First-principles data

crystal & method & change in entropy from reactants to products at 298 K and 1 bar [J/(mol K)] \\
\hline
gas-phase ligand exchange MoH2Cp2 + Al(CH3)3 → MoH2(CH3)Cp + Al(CH3)2Cp & ωB97X-D3(BJ) & 40.2 \\